Simulation summary

We ran r2SCAN+U on CaV3O8 [P21/m, no. 11] (element: O) and found that its surface oxygen vacancy formation energy is 2.29 eV.

We ran r2SCAN+U on CaV2O4 [P21/c] and found that its surface oxygen vacancy formation energy is 4.90 eV.

When Pb4Hf3TeO13 [R3m, no. 160] is calculated with r2SCAN meta-GGA, the surface oxygen vacancy formation energy is 0.49 eV.

We ran r2SCAN meta-GGA on Ca2WO5 [P21/c, no. 14] and found that its surface oxygen vacancy formation energy is 4.70 eV.

We ran r2SCAN+U on Mn5V4O12 [C2/c] (element: O, face: (0 0 1)) and found that its surface oxygen vacancy formation energy is 3.92 eV.

When CaLaAlO4 [Cmcm, no. 63] (element: O) is calculated with r2SCAN meta-GGA, the surface oxygen vacancy formation energy is 6.21 eV.

When MgV4O8 [Imm2] is calculated with r2SCAN+U, the surface oxygen vacancy formation energy is 4.23 eV.

We ran r2SCAN meta-GGA on ErNbO4 [C2/c, no. 15] and found that its surface oxygen vacancy formation energy is 6.14 eV.

We ran r2SCAN+U on B-site ordered inverse spinel NiFe2O4 [P4122, no. 91] (element: O) and found that its surface oxygen vacancy formation energy is 1.57 eV.

We ran r2SCAN+U on ZrVO4 [P2/c, no. 13] and found that its surface oxygen vacancy formation energy is 4.24 eV.

We ran r2SCAN+U on NiUO4 [Imma] (element: O, face: (1 2 1)) and found that its surface oxygen vacancy formation energy is 3.06 eV.

We ran r2SCAN+U on Ca3V2O7 [Cmc21, no. 36] and found that its surface oxygen vacancy formation energy is 4.22 eV.

We ran r2SCAN+U on CsCrV2O7 [P2/c] and found that its surface oxygen vacancy formation energy is 3.60 eV.

When MnNb2O6 [Pbcn, no. 60] (element: O, face: (1 1 0)) is calculated with r2SCAN+U, the surface oxygen vacancy formation energy is 5.29 eV.

We ran r2SCAN+U on GaV2O5 [P-1, no. 2] and found that its surface oxygen vacancy formation energy is 2.85 eV.

We ran r2SCAN meta-GGA on yavapaiite-type BaSn(PO4)2 and found that its surface oxygen vacancy formation energy is 3.88 eV.